DFT results

formula, symmetry, method, remark, result
CuSe2 (101) [Pnnm]/CuScS2 (11-20) [P3m1] junction, -, r2SCAN+rVV10, -, shortest interatomic distance across the interface 2.37 Å; dipole potential step across the interface 0.265 eV
Ta2Si (101) [I4/mcm]/ZrAl3 (001) [I4/mmm] junction, -, r2SCAN+rVV10, -, work of separation W_sep 3.44 J/m^2; shortest interatomic distance across the interface 2.58 Å; work function of Ta2Si minus that of ZrAl3 -0.222 eV
Eu3InO, Pm-3m, r2SCAN, the magnetic order is undecided, site magnetic moment (max.) 6.67 μB; volume magnetization μ0M 0.00 T; magnitude of the spin polarisation of the Fermi-level density of states 0.00 %; FM stabilisation energy against the most favourable competing order -1 meV per magnetic atom
"Al (100) [Fm-3m]/SrCaSn (101) [Pnma] junction, fit 3", -, r2SCAN+rVV10, this method failed a lab check: work of separation, work of separation W_sep 1.27 J/m^2
PtSi (100) [Pnma]/HfW2 (100) [Fd-3m] junction, -, r2SCAN+rVV10, -, work of separation W_sep 4.92 J/m^2; shortest interatomic distance across the interface 2.49 Å; work function of PtSi minus that of HfW2 0.850 eV
phosphorene/SnS2 bilayer, -, r2SCAN+rVV10 with HSE06 band edges, "unreliable, as it has next to no gap", conduction-band edge of phosphorene above that of SnS2 0.934 eV
CoGa (111) [Pm-3m]/NbSe2 (0001) [P63/mmc] junction, -, r2SCAN+rVV10, -, work of separation W_sep 1.78 J/m^2; shortest interatomic distance across the interface 2.19 Å; work function of CoGa minus that of NbSe2 -1.26 eV
"TbMg (100) [Pm-3m]/GeSe (100) [Pnma], fit 3", -, r2SCAN+rVV10 with HSE06 band edges, this method failed a lab check: a barrier's change between two metals on one substrate; 4f levels left out, ΦBn 0.197 eV; ΦBp 1.13 eV